Calculated properties

r2SCAN+rVV10 run on monoclinic P21/c ZrO2 with 3.12% cation-site Mg doping and 1.56% of O sites vacant for charge compensation, in-plane cell vectors of the polar phase's (001) plane scaled by 0% biaxial strain, own orientation of lowest energy, one special quasi-random Zr31MgO63 cell finished: monoclinic angle = 98.6 degrees, volume per cation site = 34.78 Å³, mean in-plane stress (positive if tensile) = -0.9 GPa
r2SCAN+rVV10 run on (Ca, Mo) co-doped monoclinic HfO2 (P21/c) with 6.25% Ca and 6.25% Mo on the cation sites, stress-free, Hf28Ca2Mo2O64 SQS supercell, one configuration finished: monoclinic angle = 99.1 degrees, volume per cation site = 34.31 Å³
r2SCAN+rVV10 run on monoclinic (P21/c) Hf0.5Zr0.5O2 with Ti on 12.5% of the cation sites, clamped to the polar phase's (001) plane at +2% biaxial strain, in its own lowest orientation, one quasi-random Hf14Zr14Ti4O64 cell finished: monoclinic angle = 99.5 degrees, volume per cation site = 34.18 Å³, mean in-plane stress (positive if tensile) = -0.1 GPa
r2SCAN+rVV10 run on monoclinic (P21/c) HfO2 with Mg on 3.12% of the cation sites and compensating vacancies on 1.56% of the O sites, clamped to the polar phase's (001) plane at 0% biaxial strain, in its own lowest orientation, one quasi-random Hf31MgO63 cell finished: monoclinic angle = 98.8 degrees, volume per cation site = 33.97 Å³, mean in-plane stress (positive if tensile) = -0.9 GPa
r2SCAN+rVV10 run on (Y, Mo) co-doped monoclinic ZrO2 (P21/c) with 12.5% Y and 6.25% Mo on the cation sites, stress-free, Zr26Y4Mo2O64 SQS supercell, one configuration finished: monoclinic angle = 98.9 degrees, volume per cation site = 35.33 Å³
r2SCAN+rVV10 run on (Al, Nb) co-doped monoclinic Hf0.5Zr0.5O2 (P21/c) with 12.5% Al and 12.5% Nb on the cation sites, stress-free, Hf12Zr12Al4Nb4O64 SQS supercell, one configuration finished: monoclinic angle = 98.3 degrees, volume per cation site = 33.62 Å³
r2SCAN+rVV10 run on monoclinic (P21/c) ZrO2, stress-free finished: monoclinic angle = 99.2 degrees, volume per cation site = 35.04 Å³
r2SCAN+rVV10 run on P21/c monoclinic phase of Hf0.25Zr0.75O2 with Ce dopants occupying 3.12% of cation sites, stress-free, Zr24Hf7CeO64 SQS supercell, one configuration finished: monoclinic angle = 99.1 degrees, volume per cation site = 35.08 Å³
r2SCAN+rVV10 run on (Ca, Nb) co-doped monoclinic ZrO2 (P21/c) with 3.12% Ca and 6.25% Nb on the cation sites, stress-free, Zr29Nb2CaO64 SQS supercell, one configuration finished: monoclinic angle = 99.1 degrees, volume per cation site = 34.93 Å³
r2SCAN+rVV10 run on monoclinic P21/c Hf0.5Zr0.5O2 with 6.25% cation-site Sr doping and 3.12% of O sites vacant for charge compensation, in-plane cell vectors of the polar phase's (001) plane scaled by -2% biaxial strain, own orientation of lowest energy, one special quasi-random Hf15Zr15Sr2O62 cell finished: monoclinic angle = 97.4 degrees, volume per cation site = 33.98 Å³, mean in-plane stress (positive if tensile) = -8.5 GPa
r2SCAN+rVV10 run on monoclinic P21/c ZrO2 with 6.25% cation-site Er doping and 1.56% of O sites vacant for charge compensation, stress-free, Zr30Er2O63 SQS supercell, one configuration finished: monoclinic angle = 99.2 degrees, volume per cation site = 35.48 Å³
r2SCAN+rVV10 run on monoclinic P21/c ZrO2 with 12.5% cation-site Fe doping and 3.12% of O sites vacant for charge compensation, stress-free, Zr28Fe4O62 SQS supercell, one configuration finished: monoclinic angle = 98.8 degrees, volume per cation site = 34.44 Å³, net spin moment of the cell (from a start with parallel spins) = 20 μB